K4HBr3 (Pm-3m) / rSCAN (remark: doubtful: it includes the strain energy of another functional's geometry) / energy of mixing from KBr and KH in the Fm-3m structure: 39.65 meV/atom